[r2SCAN+U] Li3MnSiO4(CO3) (P2_1/m, no. 11): mean atomic volume = 10.0 Å3/atom
[r²SCAN] CsPtSn2 (Cmcm, no. 63): Sn 5p electron count per atom (filled states) = 2.7, DOS-weighted average of E − E_F over occupied Sn 5p states = -2.71 eV
[r²SCAN] KPr2TaO6 (C2/m): K 3p electron count per atom (filled states) = 5.9, potassium 3p band centre (filled states only, valence band top at zero) = -12.01 eV, Pr 5d electron count per atom (filled states) = 1.2, praseodymium 5d band centre (filled states only, valence band top at zero) = -2.25 eV, Ta 5d electron count per atom (filled states) = 2.4, tantalum 5d band centre (filled states only, valence band top at zero) = -3.24 eV
[r2SCAN+rVV10] Na3LiU3Se8 (R-3m, no. 166): VB1–VB2 splitting in the spin channel of the VBM = 0.00 eV
[r²SCAN] RaTi(BO3)2 (R-3m, no. 166): E above hull = 0.0 meV/atom, E_coh per atom = 6.59 eV atom⁻¹, density ρ = 5.27 g cm⁻³, E_form (SOC) = -3.027 eV atom⁻¹
[r2SCAN+rVV10] Gd6CoTe2 (P-62m, no. 189): ΔH_f = -0.74 eV atom⁻¹
[r²SCAN] CaAlSi (I4_1md, no. 109): L* value = 69, a* = 4, b* coordinate in CIELAB colour space = -1, colour coordinate C* (CIELAB) = 4
[r²SCAN] Pt6ZnBi (P4/mmm, no. 123): DOS at the Fermi level = 0.51 per eV per atom
[r²SCAN] Nb8Ru (I4/mmm, no. 139): bare intraband plasma frequency ħω_p = 6.22 eV, smallest eigenvalue of the unscreened plasma frequency tensor = 5.62 eV, ħω of the lowest plasmon = 11.03 eV, −ε′/ε″ (633 nm) = 0.23, percentage of solar radiation absorbed by an opaque slab = 31 %, daylight transmission at 10 nm thickness = 15 %
[r2SCAN shifted to the HSE06 gap] Ca2SnS3 (P-3m1, no. 164): refractive index in the long-wavelength limit = 2.59, high-frequency dielectric constant = 6.73, n at 589 nm = 2.82, Δn (long-wavelength limit) = 0.028, birefringence (λ = 589 nm) = 0.046, photon energy hν at the 1 per micron onset of direct absorption = 2.68 eV
[r2SCAN+rVV10] Tl2AcSbTe4 (P2/m, no. 10): Tl 6s electron count per atom (filled states) = 1.9, thallium 6s band centre (filled states only, valence band top at zero) = -5.11 eV, Tl 6p electron count per atom (filled states) = 1.1, Ac 6d electron count per atom (filled states) = 1.9, Ac 5f electron count per atom (filled states) = 0.4, actinium 5f band centre (filled states only, valence band top at zero) = -3.41 eV
[r²SCAN] Au2HfAl (Fm-3m, no. 225): PDOS(E_F) of gold 5d orbitals per eV per atom of Au = 0.059, PDOS(E_F) of hafnium 5d orbitals per eV per atom of Hf = 0.48, PDOS(E_F) of aluminum 3p orbitals per eV per atom of Al = 0.21
[r²SCAN] CdInIO6 (P-31c, no. 163): E above hull = 0.0 meV/atom, E_coh per atom = 3.41 eV atom⁻¹, density ρ = 6.39 g cm⁻³, E_form (SOC) = -0.977 eV atom⁻¹
[r²SCAN] Pd9ZnAl2 (P4/mmm, no. 123): volume-normalised absorption cross-section of a small spherical particle in water over 400–700 nm = 15 μm²/μm³, volume-normalised absorption cross-section of a small spherical particle in water over 700–1350 nm = 5.4 μm²/μm³
[r2SCAN+rVV10] In4Bi3 (R-3, no. 148): volume-normalised absorption cross-section of a small spherical particle in water over 400–700 nm = 8.9 μm²/μm³, volume-normalised absorption cross-section of a small spherical particle in water over 700–1350 nm = 2.5 μm²/μm³
[r²SCAN] Th6TcIn2 (P-62m, no. 189): Re(ε) at 633 nm = -14, imaginary permittivity ε″ at 633 nm = 27
[r²SCAN] NaPd3Sn2 (P6mm): Im ε_inter at ħω = 3 eV = 7.5, Im ε_inter at ħω = 5 eV = 6.0
[r²SCAN] Y2Zn12Ga5 (R-3m, no. 166): mean atomic volume = 16.3 Å3/atom
[r2SCAN+rVV10] ordered TlI0.25Cl0.75 (Cmmm, no. 65): V_zz at the I nucleus = 1.79 ×10²¹ V/m², I quadrupolar asymmetry parameter η_Q = 0.84, abs(C_Q) for I = 29.7 MHz, highest ν_NQR(I) = 8.07 MHz
[r²SCAN] LaMn2Al10 (Cmcm, no. 63) (remark: metallic, and in good metals electrons carry most of the heat): bulk/shear modulus ratio = 1.39, longitudinal wave speed c_L = 6.51 km s⁻¹, S-wave velocity V_S = 3.94 km s⁻¹, Debye sound velocity v_D = 4.36 km s⁻¹, T_D = 508 K, lower limit of lattice thermal conductivity = 1.2 W/mK
[r²SCAN] LaGaN (Cmcm, no. 63): Re(ε) at 633 nm = 4.3, imaginary permittivity ε″ at 633 nm = 7.9
[r²SCAN] HfRhIrSn (F-43m): Im ε_inter at ħω = 0.5 eV = 120, Im ε_inter at ħω = 0.75 eV = 43, Im ε_inter at ħω = 1 eV = 25, Im ε_inter at ħω = 1.25 eV = 13, Im ε_inter at ħω = 1.5 eV = 8.5, Im ε_inter at ħω = 2 eV = 12
[HSE] MnZr(BO3)2 (R-3, no. 148): calculated E_g^dir = 4.77 eV
[r2SCAN+rVV10] C4H5N3BrCl (P-1, no. 2): Br 4p electron count per atom (filled states) = 5.0, bromine 4p band centre (filled states only, valence band top at zero) = -2.64 eV, Cl 3p electron count per atom (filled states) = 5.7, chlorine 3p band centre (filled states only, valence band top at zero) = -0.89 eV